Calculations on a neutral missing Sr atom (site 1 of 2) in Sr$_3$HfAl$_2$O$_9$ [P$\bar{3}$m1, trigonal] (45-atom cell) with DFT (r2SCAN) yield a mean outward displacement of first-shell atoms from the defect site of 0.076 Å and a maximum change in position of a host atom of 0.094 Å.
With DFT (r2SCAN), we obtain for a neutral Ti-on-Ga antisite in Ti2Ni2Ga [P4/mbm] (30-atom cell) a mean outward displacement of first-shell atoms from the defect site of 0.020 Å and a maximum change in position of a host atom of 0.092 Å.
Calculations on a neutral Sn vacancy (site 1 of 4) in Sn4Ge4SeTe7 [P1] (32-atom cell) with DFT (r2SCAN) yield a mean outward displacement of first-shell atoms from the defect site of -0.039 Å and a maximum change in position of a host atom of 0.419 Å.
With DFT (r2SCAN), we obtain for a neutral missing Sr atom in Sr$_3$Ni$_4$Ge$_4$ [I$\bar{4}$3m, cubic] (33-atom cell) a mean outward displacement of first-shell atoms from the defect site of -0.114 Å and a maximum change in position of a host atom of 0.195 Å.
With DFT (r2SCAN), we obtain for a neutral missing C atom (site 3 of 3) in HfTi$_5$C$_3$N$_3$ [P4mm, tetragonal] (48-atom cell) a mean outward displacement of first-shell atoms from the defect site of 0.049 Å and a maximum change in position of a host atom of 0.124 Å.
With DFT (r2SCAN), we obtain for a neutral missing Se atom in ZnCd$_3$Se$_4$ [P$\bar{4}$3m, cubic] (32-atom cell) a mean outward displacement of first-shell atoms from the defect site of -0.294 Å and a maximum change in position of a host atom of 0.651 Å.
With r²SCAN+D3(BJ), we obtain for a neutral S vacancy (site 1 of 4) in ZrTaSn2S8 [P2/m] (24-atom cell) a mean outward displacement of first-shell atoms from the defect site of -0.093 Å and a maximum change in position of a host atom of 1.135 Å.
With DFT (r2SCAN), we obtain for a neutral Rh vacancy in RhPdO2 [R-3m] (28-atom cell) a mean outward displacement of first-shell atoms from the defect site of 0.119 Å and a maximum change in position of a host atom of 0.126 Å.